DFT-r2SCAN predicts that tetragonal Ba2TmCu3O6 (space group No. 123) has an average volume per atom of 14.5 A^3/atom.

DFT-r2SCAN gives Ca7Ta16TeO48 (space group Cm) an average volume per atom of 13.0 A^3/atom.

r²SCAN+rVV10 gives triclinic Cs6RbSiAs7S15 (space group No. 1) an average volume per atom of 30.8 A^3/atom.

DFT-r2SCAN predicts that Li2PdCu (space group Fm-3m) has an average volume per atom of 12.5 A^3/atom.

DFT-r2SCAN predicts that hexagonal Ta4Sn2GeC2 (space group No. 187) has an average volume per atom of 16.2 A^3/atom.

DFT-r2SCAN gives hexagonal Co10Te3 (space group No. 194) an average volume per atom of 15.6 A^3/atom.

DFT-HSE06 predicts that rhombohedral BiSc(BO3)2 (space group No. 148) has an average volume per atom of 11.4 A^3/atom.

r²SCAN+U predicts that Mo2O5 (space group C2/m) has an average volume per atom of 13.8 A^3/atom.